crystal  system  method  remark  result
Zr single atom on free-standing 1H-phase MoS₂ monolayer with one Re dopant occupying one Mo site  -  HSE06+rVV10 on r2SCAN+rVV10 geometries  the same calculation in r2SCAN+rVV10 missed its lab check  energy relative to the free atom (at the transition state for passing through) -2.43 eV; energy relative to an adatom on the pristine sheet (at the transition state for passing through) 0.69 eV
single Br atom on free-standing graphene with a six-atom, one-ring hole whose 6 edge atoms are each terminated by one H  -  r2SCAN+rVV10  not checked against measurements; roughly relaxed, and needn't be a minimum or a saddle  energy relative to the free atom (held at the neck of the widest channel) 2.17 eV
single V atom on freestanding 1T-PtS₂ monolayer with two S vacancies at nearest sites on opposite faces  -  HSE06+rVV10 on r2SCAN+rVV10 geometries  the same calculation in r2SCAN+rVV10 missed its lab check; may not be converged; the empty opening is metastable  energy relative to the free atom (at the transition state for passing through) -4.08 eV
one Re atom on free-standing monolayer 1H-WS2 with O in place of one S of the upper face  -  r2SCAN+rVV10  this method missed its lab check  energy relative to the free atom (at the transition state for passing through) 1.02 eV; energy relative to bulk Re (at the transition state for passing through) 8.98 eV; energy relative to an adatom on the pristine sheet (at the transition state for passing through) 2.16 eV
Hf single atom + V_Se(top) in free-standing GaSe monolayer  -  r2SCAN+rVV10  this method missed its lab check; the highest hop lies on one face, not in the crossing  energy relative to the free atom (at the transition state for passing through) -2.57 eV; energy relative to bulk Hf (at the transition state for passing through) 4.12 eV; energy relative to an adatom on the pristine sheet (at the transition state for passing through) -1.53 eV
one H atom on free-standing monolayer h-BN, 21.8° tilt grain boundary (pentagons and heptagons, B–B bonds)  inequivalent top and bottom sides of the relaxed defect, top assigned to one of them by convention  rev-vdW-DF2 on r2SCAN+rVV10 geometries  r2SCAN+rVV10 missed the one such barrier measured; partly strain, at r2SCAN+rVV10's lattice constant  energy relative to the free atom (at the transition state for passing through) 0.05 eV; energy relative to ½ H2 (at the transition state for passing through) 2.47 eV; energy relative to an adatom on the pristine sheet (at the transition state for passing through) 0.12 eV
one Re atom on a free-standing 1H-MoS₂ monolayer with an S tetravacancy, two adjacent sites vacant in both the top and bottom faces  -  HSE06+rVV10 on r2SCAN+rVV10 geometries  the same calculation in r2SCAN+rVV10 missed its lab check  energy relative to the free atom (at the transition state for passing through) -4.01 eV
Zr single atom + V_S(top) in free-standing GaS monolayer  -  RPBE on r2SCAN+rVV10 geometries  the same calculation in r2SCAN+rVV10 missed its lab check; may not be converged  energy relative to the free atom (at the transition state for passing through) -3.23 eV; energy relative to an adatom on the pristine sheet (at the transition state for passing through) -0.29 eV
isolated Cl atom on free-standing pristine single-layer 1H-MoS₂  -  RPBE-D3(0) on r2SCAN+rVV10 geometries  r2SCAN+rVV10 missed the one such barrier measured; bonds of the sheet break open; new bonds form within the sheet; partly strain, at r2SCAN+rVV10's lattice constant  energy relative to the free atom (at the transition state for passing through) 7.20 eV; energy relative to ½ Cl2 (at the transition state for passing through) 8.50 eV
one rhenium atom on an unsupported 1H-MoTe₂ monolayer with a pair of tellurium vacancies stacked directly above one another in the two faces  -  HSE06+rVV10 on r2SCAN+rVV10 geometries  the same calculation in r2SCAN+rVV10 missed its lab check; the path didn't fully converge; may not be converged  energy relative to the free atom (at the transition state for passing through) -5.17 eV; energy relative to an adatom on the pristine sheet (at the transition state for passing through) -3.91 eV
one Fe atom on free-standing monolayer h-BN with a six-atom hole (one ring) whose 6 rim atoms each carry one H  -  RPBE on r2SCAN+rVV10 geometries  the same calculation in r2SCAN+rVV10 missed its lab check  energy relative to the free atom (at the transition state for passing through) 0.25 eV; energy relative to an adatom on the pristine sheet (at the transition state for passing through) 0.11 eV
one B atom on free-standing monolayer 1H-MoS2 with two S vacancies, one in each face and as close as they can be  -  r2SCAN+rVV10  r2SCAN+rVV10 missed the one such barrier measured; bonds of the sheet break open  energy relative to the free atom (at the transition state for passing through) -4.89 eV; energy relative to an adatom on the pristine sheet (at the transition state for passing through) -2.10 eV